1. the reaction Mo(N(CH3)2)(NH2)* → Mo(NH2)* + N(CH3)2* on Mo/N-terminated β-Mo2N(001): rev-vdW-DF2 (remark: this method puts whole depositions too far uphill) reaction energy for separately adsorbed reactants and products 0.99 eV
2. YGe3 (space group Cmcm), r2SCAN structure, axes c < a < b: DFT-PBEsol G/A (ballistic) across (001) 0.578 ×10¹⁵ S/m², G/A (ballistic) across (100) 0.545 ×10¹⁵ S/m², G/A (ballistic) across (010) 0.246 ×10¹⁵ S/m², G/A (ballistic) across (110) 0.540 ×10¹⁵ S/m², G/A (ballistic) across (101) 0.534 ×10¹⁵ S/m², G/A (ballistic) across (011) 0.571 ×10¹⁵ S/m²
3. H2O/4H-SiC(11-20) (bare), coverage 0.93 per nm², reacted: split into OH (on Si) and H (on C), 1 O-H bond opened: HSE06-D3//r2SCAN+rVV10 (remark: the same calculation in r2SCAN+rVV10 missed its lab check; other products may be lower) energy of reactive adsorption from the gas phase, negative for exothermic adsorption -3.39 eV
4. oxygen interstitial defect in amorphous In-Ga-Zn oxide of metal composition In:Ga:Zn = 2:1:3, at a site where it rests at charge 0 as a peroxide ion, with O bonded to In at 2.16 Å, In at 2.25 Å, In at 2.29 Å, and O bonded to Zn at 2.07 Å, Zn at 2.10 Å: HSE06 (relaxed in HSE06) (remark: a learned potential made the glass; not checked against measurements, and a related check on crystals missed; one site in one model; a lower form of another sort isn't counted) E_c − ε(0/-) 0.36 eV, ε(0/-) − E_v 1.93 eV
5. Ca/Ta co-doped zinc-blende GaN (25% Ca and 12.5% Ta, as fractions of cation sites), stress-free, one quasi-random Ga30Ca12Ta6N48 cell: r2SCAN+rVV10 (remark: not checked against measurements) lattice parameter a 4.712 Å
6. free-standing rutile (P42/mnm) GeO2(110) slab with 2 cation layers, bare: one-shot HSE06 on r2SCAN+rVV10 orbitals and geometries (remark: not checked against measurements; the k-mesh can miss a band edge) χ (bulk CBM, two-surface average) 5.46 eV
7. layered hexagonal (held flat) AlN with Sc on 25% of the cation sites, with the dopants filling adjacent basal planes in turn, stress-free, Al36Sc12N48 cell: DFT (r2SCAN) lattice parameter a 3.436 Å, unit-cell parameter c 4.192 Å
8. dissociation of adsorbed SiF2N(CH3)2 into SiFN(CH3)2* and F* on Si-terminated NbSi2(10-12): r2SCAN+rVV10//rev-vdW-DF2 (remark: the same calculation in rev-vdW-DF2 missed its lab check) intrinsic activation energy of the surface step, from the adsorbed reactant 1.23 eV
9. diffusion of the interstitial H in bulk diamond-cubic Si, charge -1: DFT-PBEsol (remark: not checked against measurements; no finite-size charge correction) energy barrier for migration 0.34 eV
10. amorphous SiBCN with 8 at.% H (Si28B24N54C8H10 model), reaction Si-N + H2O → Si-OH + H-N of one molecule with one Si-N bond, at one 1.86 Å bond picked for a low transition state, with the attacked Si bonded to 3 N and 1 C, and the leaving N to 3 Si at angles of 107° and 119° to the bond: r2SCAN on r2SCAN+rVV10 geometries (remark: barely checked against measurements; the glass is a bond-switching model; this glass's gap and easiest reactions may be those of defects; probably about 0.2 eV too low, to judge by coupled cluster on molecules) reaction barrier measured from the free molecule and the empty glass -0.44 eV, energy barrier relative to the most stable pre-reaction complex at the bond 0.22 eV
11. charge-compensated Al-doped tetragonal ZrO2 (P42/nmc) with Al on 6.25% of cation sites and vacancies on 1.56% of O sites, stress-free, one quasi-random Zr30Al2O63 cell: hybrid DFT (HSE06) (remark: not checked against measurements) shortest axis of the pseudocubic unit cell 5.060 Å, middle pseudocubic lattice parameter 5.060 Å, max(a_pc, b_pc, c_pc) 5.198 Å
12. gaseous SiMeCl3⁺, doublet, cation of: trichloro(methyl)silane: ωB97X-D3(BJ) d(Si–C) 2.192 Å, Si(center)–Cl(ligand) distance 1.974 Å, C–Si–Cl valence angle 100 °, θ_Cl-Si-Cl 117 °